compound & symmetry & case & functional & remark & result \\
\hline
Ca$_3$Hg$_2$ & P4/mbm & structure optimized with r2SCAN & DFT (r2SCAN) & - & areal ballistic conductance for transport normal to the (001) plane 0.454 ×10¹⁵ S/m²; areal ballistic conductance for transport normal to the (100) plane 0.417 ×10¹⁵ S/m²; areal ballistic conductance for transport normal to the (110) plane 0.433 ×10¹⁵ S/m²; areal ballistic conductance for transport normal to the (101) plane 0.478 ×10¹⁵ S/m²; areal ballistic conductance for transport normal to the (111) plane 0.487 ×10¹⁵ S/m² \\
HF-treated amorphous HfO$_2$ (bare before treatment, 7.5 HF/nm² adsorbed) & - & surface area of 1.20 nm² per cell & r2SCAN+rVV10 & a rebuilt layer, which a real surface needn't reach; from a provisional projection; one patch of a glass that a learned potential made & initial-state average ICOHP of the back bonds to Hf left unbroken, for surface O that gains 1 added H neighbours -6.05 eV; final-state average ICOHP of the unbroken back bonds to Hf of surface O atoms having 1 added H neighbours -4.19 eV \\
gas-phase dissociation SiCl(OMe) → SiCl + OCH3 & - & - & ωB97M-V//ωB97X-D3(BJ) & not checked against measurements & bond dissociation energy at 0 K 4.82 eV \\
reaction SiFClBr$_2$(g) + e⁻ → SiFClBr⁺(g) + Br(g) + 2e⁻ & - & - & B2GP-PLYP-D3(BJ)//ωB97X-D3(BJ) & not checked against measurements & thermochemical threshold at 0 K 11.93 eV \\
amorphous oxide with a metal composition of In:Ga:Zn = 2:1:3 & - & In atom (with a share of the trapped electrons; neighbours O at 2.09, 2.16, 2.29 and 2.58 Å; nearest metal In at 2.76 Å; 2.74 Å from the defect) at an O vacancy holding one H (charge -1; as H on metal; the missing O was bonded to 1 In and 2 Zn; nearest metals Zn at 1.9 Å, Zn at 2.2 Å, In at 2.4 Å, In at 2.8 Å and Zn at 3.1 Å) & DFT (r2SCAN) & such values missed their lab check, which had only other elements; a learned potential made the glass; it may ionize in a larger cell; metals trap two of the electrons, and in HSE06 such forms are almost never as stable as charge +1 & C_Q (e²qQ/h) of ¹¹⁵In 328 MHz; electric-field-gradient (EFG) asymmetry η 0.76 \\
4H-SiC & P6$_3$mc & boron interstitial defect, 4H structure, charge state +1, electron-phonon scattering not included, defect density 1e20 cm^-3 & HSE06 (partly with r2SCAN force constants) + T-matrix and Boltzmann transport & the same calculation in r2SCAN missed its lab check on dopants that give free carriers; the defect's scattering is probably a little low; from a small supercell, whose images affect the defect strongly & average phonon-defect scattering rate at 2 THz due to force-constant changes only 0.062 ns⁻¹; average phonon-defect scattering rate at 3 THz due to force-constant changes only 0.40 ns⁻¹; average phonon-defect scattering rate at 4 THz due to force-constant changes only 1.9 ns⁻¹; average phonon-defect scattering rate at 6 THz due to force-constant changes only 55 ns⁻¹; average phonon-defect scattering rate at 8 THz due to force-constant changes only 96 ns⁻¹; average phonon-defect scattering rate at 12 THz due to force-constant changes only 83 ns⁻¹ \\
SiBr$_3$* → SiBr$_2$* + Br* on the Si-terminated C54-TiSi$_2$(111) surface & - & - & rev-vdW-DF2 & this method missed its lab check & activation energy from the adsorbed reactant 0.12 eV \\
gas-phase dissociative ionization e⁻ + SnH2Et2 → SnH2Et⁺ + C2H5 + 2 e⁻ & - & - & CCSD(T)//ωB97X-D3(BJ) & not checked against measurements & thermochemical threshold at 0 K 9.81 eV \\